{"formula": "MoC", "sg": "P6̄m2, #187", "case": "vacancy-mediated In diffusion, replacing carbon, with a carbon-site vacancy as its partner", "xc": "r²SCAN", "remark": "not checked against measurements; an upper bound; activation energies built on it missed their lab check", "migration barrier (within the (001) plane) [eV]": 2.62, "upper bound on the migration barrier (in all three dimensions) [eV]": 4.44, "top of the highest hop in which the guest moves (above the lowest guest-vacancy pair) [eV]": 2.00}
{"formula": "isolated Co adatom at the B-type step (triangular microfacet) on Zn(0001)", "xc": "transition-state theory on PBEsol", "remark": "the same calculation in r2SCAN+rVV10 missed its lab check on barriers; the adatom is metastable, as it's lower once it enters or rearranges the surface; probably depends on the cell's size; the prefactor is assumed, and may be tenfold off", "rate per path of hopping on the terrace (25 °C) [s⁻¹]": 1.3e+06, "rate per path of hopping on the terrace (100 °C) [s⁻¹]": 3.6e+07, "rate per path of hopping on the terrace (250 °C) [s⁻¹]": 1.7e+09, "rate per path of hopping on the terrace (400 °C) [s⁻¹]": 1.5e+10}
{"formula": "Si₃N₄(0001) (β phase, clean surface)", "case": "band of the C-H stretch of CH3 bonded to N (the lower in wavenumber of 2 such; one mode per cell) at the reacting site after the step SiMe3(NMe2) → SiMe3* + NMe2*, simulation cell of 1.5 nm²", "xc": "r2SCAN+rVV10", "remark": "not checked against measurements; the product may have lower forms", "infrared intensity (per cell, field normal to the surface) [km/mol]": 18}
{"formula": "step Ru(acac)2(CO)₂* → Ru(CH₃C(O)CHC(CH₂)O)(acac)(CO)₂* + H* on the (0001) face of ruthenium precovered by 12.6 Si atoms per nm²", "case": "1.59 nm² cell, acac: acetylacetonate", "xc": "harmonic transition-state theory on rev-vdW-DF2", "remark": "this method missed its lab check on clean surfaces' barriers; the layer has a lower arrangement that the search missed; the search may have missed a lower arrangement of the layer; DFT didn't follow the whole path; may be too fast, as any rise to the separated fragments isn't counted", "log10 of the reaction probability per collision from the gas (300 °C)": -5.2}
{"formula": "an O vacancy near the interface of amorphous HfO2 on amorphous SiO2 (model 2)", "case": "1.0 Å into the amorphous HfO2 from interface 1, total charge 0, reaction: the O vacancy + H2 → 2 H on its cations", "xc": "r²SCAN", "remark": "one path at one site in one model; the H2 is bound to the site; the start is hardly a minimum; not checked against measurements", "energy of the initial state relative to the neutral site alone and H2 in the gas [eV]": 0.50}
{"formula": "amorphous TiSi with one added Pd atom", "case": "seeded in the largest open-volume sites and relaxed, site-averaged", "xc": "r²SCAN", "remark": "a learned potential made the glass", "Bader charge of Pd (at rest) [e]": -1.28, "Bader volume of Pd (at rest) [Å³]": 18.9, "magnetic moment of Pd (at rest) [μB]": 0, "distance from Pd to its nearest atom (at rest) [Å]": 2.32}
{"formula": "reaction AlH(CH3)2* → Al(CH3)2* + H* on Al-terminated θ-CuAl2(001) precovered with 2.2 Me-amd per nm²", "case": "1.83 nm² cell, Me-amd: N,N'-dimethylacetamidinate", "xc": "harmonic transition-state theory on RPBE//rev-vdW-DF2", "remark": "the layer has a lower arrangement that the search missed", "log10 of the forward rate constant in s⁻¹ (200 °C)": 7.0, "log10 of the forward rate constant in s⁻¹ (300 °C)": 8.1, "log10 of the forward rate constant in s⁻¹ (400 °C)": 8.8, "log10 of the backward rate constant in s⁻¹ (300 °C, per site at unit coverages)": 11.5, "log10 of the reaction probability per collision from the gas (300 °C, if the layer doesn't block it)": -3.7}
{"formula": "aqueous cleavage of the Si-Si bond of SiF-Si at a corner of a ten-atom cage cut from silicon and capped with H, as on a (111) face (a cluster model of silicon) by HF with H3O⁺", "case": "associative mechanism, not the lowest pathway located, 3 additional explicit waters, preformed etchant complex at 1 mol/L", "xc": "ωB97M-V/C-PCM//B3LYP-D4", "remark": "this method missed its lab check; rough, as a constrained structure stands in for a saddle", "Gibbs energy barrier at 25 °C (largest rise from the reactants or any minimum reached first) [kJ/mol]": 151.2}
{"formula": "aqueous oxidation of the Si-H bond of Si-H on the dimer of a nine-atom cage cut from Si(100) and capped with H (a cluster model of silicon) by H2O2 with F⁻", "case": "3 more explicit waters, c(etchant) = 1 mol/L, etchant preassembled, oxidation in multiple steps", "xc": "r2SCAN-D4/SMD//B3LYP-D4", "remark": "this method missed its lab check", "Gibbs energy barrier at 25 °C (largest rise from the reactants or any minimum reached first) [kJ/mol]": 79.6, "log10 of the Eyring rate per bond in s⁻¹ (25 °C, 1 mol/L of preassociated etchant)": -1.2}
{"formula": "InAl₃P₄", "sg": "P4̄3m, #215", "case": "interstitial Si, ordered alloy", "xc": "r2SCAN with HSE06 band edges", "remark": "a lower state may be missing; the guest may have taken a host atom's site", "highest stable charge [e]": 4}
{"formula": "amorphous In-Ga-Zn oxide (In:Ga:Zn = 5:1:6)", "case": "O atom (bonded to 1 In, 1 Ga and 1 Zn; 3.94 Å from the defect) at an O vacancy holding one H (charge +1; as H on metal; the missing O was bonded to 3 In; nearest metals In at 2.1 Å, In at 2.3 Å, In at 2.5 Å, Zn at 3.4 Å and In at 3.5 Å)", "xc": "LAK on r2SCAN geometries", "remark": "such values missed their lab check; a learned potential made the glass", "quadrupole coupling C_Q of ¹⁷O [MHz]": 2.57}
{"formula": "amorphous 1:1:2 indium-gallium-zinc oxide", "case": "In atom (bonded to 5 O; to 6 O without the defect; 2.44 Å from the defect) at an O vacancy (charge 0; the missing O was bonded to 2 In and 2 Zn; nearest metals Zn at 1.6 Å, In at 1.9 Å, In at 2.4 Å, Zn at 2.6 Å and Ga at 3.3 Å)", "xc": "r²SCAN", "remark": "not checked against measurements; a learned potential made the glass; with the core hole its sign may differ", "initial-state In 1s binding-energy shift (relative to its element's mean in the defect-free film) [eV]": 0.32, "initial-state In 1s binding-energy shift (relative to the same atom without the defect) [eV]": 0.22}